{"compound": "orthorhombic RuTaTi2", "space_group": "Ama2, orthorhombic", "method": "DFT-PBEsol", "enthalpy of formation [eV atom⁻¹]": -0.27}
{"compound": "monoclinic Al4Pt2Ir", "space_group": "C2/m, monoclinic", "method": "DFT-PBEsol", "density of states within about 0.2 eV of the Fermi energy [states/eV per atom]": 0.325}
{"compound": "orthorhombic PdWV6", "space_group": "Cmmm, orthorhombic", "method": "DFT-r2SCAN", "mass per unit volume [g/cc]": 9.038, "mean nearest-neighbour distance [Å]": 2.583}
{"compound": "VSiO2", "space_group": "R-3m", "method": "DFT-PBEsol", "density of states within about 0.2 eV of the Fermi energy [states/eV per atom]": 0.632, "average Fermi velocity [10⁵ m/s]": 3.660}